Calculated properties

Calculations on Al5NP4 (space group Imm2) with PBEsol yield an average electron effective mass of 0.41 m₀.
Calculations on the (010) face of Ce-Ni-Sn compound Ce2Ni2Sn (space group Immm) (11.5-Å-thick slab) with PBEsol+SOC yield a magnetization M of 0.20 μ_B/atom.
With HSE06, we obtain for Y4CSn2(100) (space group I4/mmm) (4.7-Å-thick slab) a theoretical smallest valence-to-conduction band gap at the same k-point of 0.623 eV.
With r2SCAN+D3(BJ), we obtain for a sheet of CeH2P2O6 (space group P-3m1) (1 layer) an electron affinity (EA) of 5.33 eV.
With HSE06, we obtain for the Ag-Au-In compound Ag3AuIn8 (space group P422) a cell volume per atom of 22.6 Å³ per atom.
Calculations on L10 FeNi(110) (3.5-Å-thick slab) with PBEsol yield a work function φ of 4.72 eV.
Calculations on a (100) film of CaZn2GaSi (about 8 Å thick (on the ordered crystal's own axes), with La for the outermost Ca) with OFR2 yield a work function φ of 3.57 eV.
With LDA, we obtain for a neutral aluminum vacancy (site 2 of 3) in In3Al3N4P2 (space group P1) (24-atom simulation cell) (remark: doubtful: the moment doesn't fit the electron count, so bands are partly filled on this k-mesh) a cell spin magnetic moment of 0.892 μB and a largest on-site spin moment of 0.459 μB.
With PBEsol, we obtain for the calcium zinc silicide CaZnSi (space group P6_3/mmc) an average DOS within approximately ±0.4 eV of the Fermi level of 0.274 states/eV per atom.
Calculations on CdZn4Se4Te(11-20) (space group R3m) (6.1-Å-thick slab) with SOGGA yield an ionization energy of 5.52 eV.
Calculations on the calcium rhodium tin antimonide Ca2Rh4Sn3Sb (space group P-4m2) with r²SCAN yield an average DOS within approximately ±0.4 eV of the Fermi level of 0.479 states/eV per atom.
Calculations on the strontium tin oxide Sr3Sn2O7 (space group Cmcm) with LDA (remark: doubtful: it includes the strain energy of another functional's geometry) yield a formation energy of -2.74 eV per atom.
Calculations on a neutral B vacancy in Ba2Ir2BGe2 (space group C2/m) (28-atom cell, from the pure elements) with r²SCAN yield a ΔEf of 1.71 eV.
With PBEsol, we obtain for lead at the indium position in Mn-Rh-In compound MnRh2In (space group Fm-3m) (substitution level 1/8) (remark: not the ground state) an average DOS within approximately ±0.4 eV of the Fermi level of 0.631 states/eV per atom, a spin polarization P close to the Fermi level of 63.08 % and a largest on-site spin moment of 3.689 μB.
Calculations on the (110) surface of BaCuAs (space group I41md) (6.2 Å film) with HISS yield a theoretical band-gap energy of 1.32 eV.
With AM05, we obtain for Co substituting for Ca in cubic CaSiO3 perovskite (space group Pm-3m) (25% Co) (remark: doubtful: the cell's symmetry or starting geometry may have kept it from a lower structure) a theoretical largest Eg near the Fermi energy of 2.639 eV and a theoretical highest occupied to lowest unoccupied eigenvalue gap of 0.394 eV.